First-principles data

According to r2SCAN+rVV10, the reaction HfCl4 → HfCl3* + Cl* (opening one of the surface's Si-O bonds) on α-cristobalite SiO2(101) with a surface OCH3 density of 4.9 nm⁻² (1.63 nm² cell) has a length of the new Hf-O bond in the product of 1.97 Å and a length of the new Cl-Si bond in the product of 2.03 Å.
According to r2SCAN+rVV10, the reaction O-H* + Hf(NEtMe)4 → O-Hf(NEtMe)3* + HNEtMe (Hf(NEtMe)4 = tetrakis(ethylmethylamido)hafnium) on hydroxylated wurtzite ZnO(0001) (5.6 bridging OH/nm²) (1.08 nm² cell) (remark: other bonds change too; the polar slab has an unscreened field) has a length of the new Hf-O bond in the product of 1.88 Å.
At the r2SCAN+rVV10 level, the reaction O-H* + HfCl4 → O-HfCl3* + HCl on Si0.5Ge0.5(100) with OH on the Si end and H on the Ge end of each dimer, placed on alternate sides of the row (1.22 nm² cell) (remark: one random arrangement of the alloy) shows a length of the new Hf-O bond in the product of 1.88 Å.
According to r2SCAN+rVV10, the reaction O-H* + Hf(NEtMe)4 → O-Hf(NEtMe)3* + HNEtMe (Hf(NEtMe)4 = tetrakis(ethylmethylamido)hafnium) on (0001) face of 4H-SiC with a single OH on every outermost silicon (1.80 nm² cell) (remark: on the hexagonally stacked one of this polytype's two terraces) has a length of the new Hf-O bond in the product of 1.98 Å.